Compound & Symmetry & Case & Functional & Remark & Result \\
\hline
β-Si3N4(0001) with 6.0 NH2 and 6.0 NH per nm² & - & O atom (in a molecule with no bond to the surface; bonded to C and Hf; O-C 1.43 Å, O-Hf 1.94 Å; one of 3 alike) of intact adsorbed Hf(OtBu)4, coverage 0.67 per nm² & r²SCAN+rVV10 & - & height above the adsorbate-free surface's top heavy atom 3.2 Å \\
Ni & Fm-3m & free-standing 3 nm thick (111) film, 15 atomic layers, 300 K, current along [10-1] & r²SCAN on rescaled PBEsol geometries & not checked against measurements & ballistic conductance per width (Fermi level shifted by -0.2 eV) 55.8 G₀/nm; ballistic conductance per width (Fermi level shifted by -0.1 eV) 56.8 G₀/nm; ballistic conductance per width (Fermi level shifted by +0.1 eV) 60.9 G₀/nm; ballistic conductance per width (Fermi level shifted by +0.2 eV) 60.3 G₀/nm \\
amorphous InGaZnO4 (cooled at 270 K/ps) & - & O atom (neighbours Ga at 1.83 Å (which has 4 O), Zn at 1.98 Å (4 O), In at 2.08 Å (5 O)), defect-free, quenched sample 8, rearranged to a lower form, 1 eV broadening, energy scale calibrated to ZnO's measured peak & r²SCAN with half a core hole & not checked against measurements; a learned potential made the glass & peak cross-section of the O K-edge absorption (1st of 3 peaks) 1.27 Mb; peak cross-section of the O K-edge absorption (2nd of 3 peaks) 0.76 Mb; peak cross-section of the O K-edge absorption (3rd of 3 peaks) 0.64 Mb \\
ScAl7N8 & Cm & Au on Al's site, an ordered alloy, on the 2a site with 4 N neighbours at a mean 1.91 Å, in the growth that favours it most, with chemical potentials relative to the elements of 0 eV for Au and -2.23 eV for Al & r²SCAN with HSE06 band edges & the host itself is unstable; the chemical potentials are unsure; not checked against measurements & formation energy with Fermi level at valence band top (charge +2) 3.83 eV; formation energy with Fermi level at valence band top (charge +1) 4.35 eV; formation energy with Fermi level at valence band top (charge 0) 5.75 eV; formation energy with Fermi level at valence band top (charge -1) 7.85 eV; formation energy with Fermi level at valence band top (charge -2) 10.52 eV; formation energy with Fermi level at valence band top (charge -3) 16.50 eV \\
Al(C$_{2}$H$_{5}$)$_{2}$(CH$_{3}$O)* → Al(C$_{2}$H$_{5}$)(CH$_{3}$O)* + C$_{2}$H$_{5}$* step on Al-terminated D0₂₃ ZrAl$_{3}$(110) & - & - & rev-vdW-DF2 & this method puts whole depositions too far uphill & reaction energy (each species adsorbed separately) -0.16 eV \\
(110) surface of tungsten, initially bare, with 3.5 oxygen atoms added per square nanometer & - & recoil ejection of WO from the surface, kick along the outward normal to the group WO as a whole with ligands that it shared with its neighbours, which has 10 W-W and 2 O-W bonds to the surface and whose W lies 1.15 Å below the highest atom, 0.85 nm² cell at 0 K & r²SCAN+rVV10 on r²SCAN geometries & the same calculation in r2SCAN missed its lab check on differences between elements' cohesive energies & frozen-atom removal energy (to take neutral WO far away with every atom frozen) 13.54 eV \\
short-circuited bottom SrRuO$_{3}$(001) (SrO-terminated) / tetragonal P4mm PbTiO$_{3}$(001) / top Pd(001) capacitor & - & 17 cation planes thick, ending in TiO2, cubic perovskite SrRuO3 and fcc Pd strained to fit the film, abrupt single-domain model, at the bottom electrode & PBEsol on r²SCAN+rVV10 geometries & the same calculation in r2SCAN+rVV10 missed its lab check; sensitive to spin; a band edge is near the Fermi level in r2SCAN+rVV10, so carriers may spill into the film; carriers spilled into the film in r2SCAN+rVV10, so barriers and fields reflect a pinned band edge, not the interface; includes any change in the interface's bonding & change in the electron barrier on polarization switching (pointing away from the electrode minus toward it) 1.46 eV \\
sinoite (Si$_{2}$N$_{2}$O) & - & pair made of a N antisite on the O site and an O antisite on the N site, charge +1, spin 1/2, about C1 symmetry, nucleus: Si with 4 N at 1.70 to 1.72 Å, 1.7 Å from the atom with the most spin & r²SCAN on HSE06 geometries & the isotropic part lacks core polarization & isotropic ²⁹Si hyperfine coupling a 30.6 MHz; axial ²⁹Si hyperfine coupling b (A∥ = a + 2b) -0.71 MHz \\
vertical heterostructure of one SnSe$_{2}$ monolayer on one polar α-In$_{2}$Se$_{3}$-type In$_{2}$S$_{3}$ monolayer & - & commensurate 1×1 on 1×1 cell with the polar layer strained, on reversal of that layer's dipole to point toward SnSe$_{2}$ instead of away & rev-vdW-DF2 & not checked against measurements; sensitive to the choice of valence shells & change in energy 1.02 meV/Å² \\
pristine (110) face of RuAl & - & ordered monolayer of the alcohol C8H18O (R-OH → RO* + ½ H2, R = octyl), surface density 3.99 molecules per nm², 1 in each cell & rev-vdW-DF2 & this kind of calculation missed its lab check; r2SCAN+rVV10's magnetism here may be an artefact & monolayer thickness (from the uncoated surface's top atom to the molecules', not counting H) 8.8 Å \\
the reaction Si2H6* → 2 SiH3* on Si-terminated NbSi2(10-12) precovered with 5.2 I per nm² & - & 1.53 nm² cell & harmonic transition-state theory on rev-vdW-DF2 & this method missed its lab check on clean surfaces' barriers; the surface itself rearranges; an adsorbed state may be short-lived; the layer rearranges into a higher form than its reference, and a lower one may exist; no saddle, and the path may rise further & log10 of the forward rate constant in s⁻¹ (200 °C) -6.0; log10 of the forward rate constant in s⁻¹ (300 °C) -3.2; log10 of the forward rate constant in s⁻¹ (400 °C) -1.2 \\
InP & - & pair made of Se replacing P and an In vacancy, charge -1, spin 1/2, about Cs symmetry, nucleus: In with 4 P at 2.55 to 2.57 Å, 2.55 Å from the atom with the most spin & HSE06 & - & net spin on the atom (in its Voronoi cell) 0.002 electrons; net s spin on the atom (in its PAW sphere) -0.004 electrons; net p spin on the atom (in its PAW sphere) -0.007 electrons; net d spin on the atom (in its PAW sphere) 0.009 electrons \\
Si-H bond cleavage in SiH(GeH$_{3}$)$_{2}$-H (SiGe cluster model) by aqueous NH$_{2}$O⁻ & - & 3 additional explicit H₂O, etchant at 1 mol L⁻¹, associative reaction path & r²SCAN-D4/SMD//B3LYP-D4 & this method missed its lab check & Gibbs energy of the reactant complex relative to the separated reactants (25 °C) 26.4 kJ/mol; Gibbs energy of the intermediate relative to the separated reactants (adduct, 25 °C) 3.3 kJ/mol; Gibbs energy of the second transition state relative to the separated reactants (Si-H breaks and 2 H transfers, 25 °C) 64.9 kJ/mol; Gibbs energy of the product complex relative to the separated reactants (25 °C) -51.2 kJ/mol \\
NbAs & I4$_{1}$md & isolated [100] wire in vacuum, 1.65 nm in diameter,, wire stoichiometry Nb$_{21}$As$_{21}$, 42 atoms in the 1D unit cell & RPBE on rescaled r²SCAN geometries & partly reconstructed from the ideal cut; its moments gain little, and may vanish with more k-points & density of states at the Fermi level 0.599 states/(eV atom) \\
As-doped wurtzite Al$_{0.67}$Sc$_{0.33}$N (8.33% anion substitution) & - & σ = 0, Al$_{32}$Sc$_{16}$N$_{44}$As$_{4}$ SQS (one configuration), lowest path found for P reversal of 48 f.u., no constraint on the path & r²SCAN+rVV10 & - & volume per cation site (at the transition state) 24.77 Å³; c/a ratio (at the transition state) 1.545; calculated band gap (at the transition state) 1.93 eV \\
PtAl2 & Fm-3m & dissolved Nb, rich limits set by the pure elements or spontaneous vacancies, ignoring other compounds & r2SCAN & this method missed its lab check & equilibrium activation energy of diffusion by Al vacancies, from its most stable site (Pt-rich) 2.13 eV; equilibrium activation energy of diffusion by Al vacancies, from its most stable site (Al-rich) 3.58 eV \\